Task: estimate the WC result for InGa2BNP3 (P1) (remark: doubtful: it includes the strain energy of another functional's geometry).
Answer: energy of mixing from Ga3BNP3 and In3BNP3 in the Cm structure 25.88 meV/atom